First-principles data

We ran r2SCAN+rVV10 on wurtzite ZnO with Mg on 50% of the cation sites, with the dopants filling adjacent basal planes in turn (stress-free, Zn24Mg24O48 cell) and found that its mean Bader charge of Mg is 1.73 e, its mean Bader charge of Zn is 1.28 e and its mean Bader charge of O is -1.51 e. When vacancy-compensated Mg-doped HfO2 (monoclinic, P21/c) with 3.12% Mg on cation sites and 1.56% vacancies on O sites (epitaxially strained to the (111) plane of the polar phase at -2% biaxial strain, in its own lowest-energy orientation, single Hf31MgO63 SQS) is calculated with r2SCAN+rVV10 (remark: the monoclinic phase is strongly distorted), the mean Bader charge of Mg is 1.76 e, the mean Bader charge of Hf is 2.72 e and the mean Bader charge of O is -1.37 e. When polar orthorhombic (Pca21) Hf0.5Zr0.5O2 with Mg on 3.12% of the cation sites and compensating vacancies on 1.56% of the O sites (epitaxially strained to the (001) plane of the polar phase at -3% biaxial strain, in its own lowest-energy orientation, single Zr16Hf15MgO63 SQS) is calculated with r2SCAN+rVV10, the mean Bader charge of Mg is 1.76 e, the mean Bader charge of Hf is 2.72 e, the mean Bader charge of Zr is 2.68 e and the mean Bader charge of O is -1.36 e. When vacancy-compensated Mg-doped ZrO2 (monoclinic, P21/c) with 6.25% Mg on cation sites and 3.12% vacancies on O sites (epitaxially strained to the (001) plane of the polar phase at +2% biaxial strain, in its own lowest-energy orientation, single Zr30Mg2O62 SQS) is calculated with r2SCAN+rVV10, the mean Bader charge of Mg is 1.77 e, the mean Bader charge of Zr is 2.68 e and the mean Bader charge of O is -1.35 e. When Mg-doped orthorhombic Pbcn HfO2 with 6.25% of cation sites doped and charge-compensating O vacancies on 3.12% of O sites (fully relaxed, single Hf30Mg2O62 SQS) is calculated with r2SCAN+rVV10, the mean Bader charge of Mg is 1.76 e, the mean Bader charge of Hf is 2.73 e and the mean Bader charge of O is -1.38 e. When polar orthorhombic (Pca21) ZrO2 with Mg on 3.12% of the cation sites and Mo on 3.12% of the cation sites (stress-free, one quasi-random Zr30MgMoO64 cell) is calculated with r2SCAN+rVV10, the mean Bader charge of Mg is 1.78 e, the mean Bader charge of Zr is 2.69 e, the mean Bader charge of Mo is 2.85 e and the mean Bader charge of O is -1.33 e.